Within r2SCAN+rVV10, Fr2BiCuCl6 [Fm-3m] is found to have an enthalpy of formation of -1.60 eV per atom. Within r²SCAN, V2PdC [P63/mmc] is found to have an enthalpy of formation of -0.48 eV per atom. Within r2SCAN+rVV10, BeBrCl [Ima2] is found to have an enthalpy of formation of -1.41 eV per atom. BaB2H6 [R3m] was studied in r2SCAN+rVV10, where its enthalpy of formation equals -0.45 eV per atom.